Calculated properties

PBE+D3(BJ) gives W$_{3}$SnS$_{4}$Te$_{4}$ (space group P3m1, no. 156) (remark: doubtful) a density of electronic states g(E) within roughly 0.4 eV on either side of the Fermi level of 0.193 states/eV per atom. DFT-PBEsol gives Ga$_{3}$O$_{4}$ (space group Imma, no. 74) (in the Al$_{3}$O$_{4}$ lattice) a density of electronic states g(E) within roughly 0.4 eV on either side of the Fermi level of 0.171 states/eV per atom. DFT (LDA) gives InB$_{2}$N$_{3}$ (space group P6$_{3}$/mmc, no. 194) a density of electronic states g(E) within roughly 0.4 eV on either side of the Fermi level of 0.105 states/eV per atom. TPSS gives TiMoN$_{2}$ (space group P$\bar{6}$, no. 174) (+1.6% equibiaxial strain in (0001)) a density of electronic states g(E) within roughly 0.4 eV on either side of the Fermi level of 0.295 states/eV per atom. DFT-PBEsol predicts that Hf3TiNb2N6 (space group P-3m1) (+0.75% biaxial strain in the (0001) plane) has a density of electronic states g(E) within roughly 0.4 eV on either side of the Fermi level of 0.364 states/eV per atom, a total energy per atom referenced to zero strain of 1.797 meV/atom and a direction-averaged in-plane stress σ$_{ip}$ (positive for tension) of 3.655 GPa. DFT-r2SCAN gives TaWPt$_{2}$Te$_{8}$ (space group P2/m, no. 10) (remark: doubtful: it relaxed to a cell whose proportions differ from the given one's by over 8%) a density of electronic states g(E) within roughly 0.4 eV on either side of the Fermi level of 0.527 states/eV per atom. DFT (LDA) gives SbTiO$_{3}$ (space group P4mm, no. 99) (remark: not the ground state) a density of electronic states g(E) within roughly 0.4 eV on either side of the Fermi level of 0.474 states/eV per atom and a maximum local spin moment of 0.358 μ_B. WC predicts that Ta$_{3}$SnTe$_{6}$ (space group P6$_{3}$/mcm, no. 193) (remark: doubtful) has a density of electronic states g(E) within roughly 0.4 eV on either side of the Fermi level of 0.374 states/eV per atom. optB88-vdW predicts that Cd$_{8}$STe$_{7}$ (space group Pmmm, no. 47) (remark: doubtful) has a density of electronic states g(E) within roughly 0.4 eV on either side of the Fermi level of 0.330 states/eV per atom. DFT (LDA) gives NbW$_{2}$MoS$_{5}$Te$_{3}$ (space group Pm, no. 6) ((001) biaxial strain, ε$_{∥}$ = -3%, ε$_{⊥}$ = 0) a density of electronic states g(E) within roughly 0.4 eV on either side of the Fermi level of 0.349 states/eV per atom, a total energy per atom referenced to zero strain of 24.62 meV/atom and a direction-averaged in-plane stress σ$_{ip}$ (positive for tension) of -7.347 GPa. DFT-PBEsol gives Ta$_{3}$Nb$_{5}$N$_{8}$ (space group P3m1, no. 156) (uniaxial [0001] strain of +1%) a density of electronic states g(E) within roughly 0.4 eV on either side of the Fermi level of 0.099 states/eV per atom, a total energy per atom referenced to zero strain of 2.445 meV/atom and an applied uniaxial stress (σ > 0 for tension) of 7.568 GPa. DFT-r2SCAN predicts that Ti2NbN3 (space group Pmmm) has a density of electronic states g(E) within roughly 0.4 eV on either side of the Fermi level of 0.427 states/eV per atom.